First-principles data

| Formula | Symmetry | System | Method | Remark | Result |
|---|---|---|---|---|---|
| In3Se2 | Fdd2 | - | DFT-PBEsol | - | density of states within about 0.2 eV of the Fermi level 0.200 states/eV per atom; shear modulus (Hill average) 14.53 GPa; Young's modulus (Hill average) 38.88 GPa; Poisson's ratio (Hill average) 0.338; longitudinal speed of sound in a polycrystal 2.988 km/s; transverse speed of sound in a polycrystal 1.477 km/s |
| PtTe | P42/mmc | (101) surface plane, 6.8 Å thick layer | DFT-PBEsol | - | density of states within about 0.2 eV of the Fermi level 0.596 states/eV per atom |
| Ti4Mo3 | - | slab cut parallel to the (10-11) plane, ~11 Å thick ({433} of the parent cubic lattice) | BEEF-vdW | - | density of states within about 0.2 eV of the Fermi level 1.560 states/eV per atom |
| Co3Pt2Ni4 | C2/m | - | DFT-HSE06 | doubtful: the cells may be in different spin or electronic states, so their differences needn't come from the stated change | density of states within about 0.2 eV of the Fermi level 0.324 states/eV per atom; spin polarisation near the Fermi level -27.91 %; largest spin moment on one atom 2.320 μB |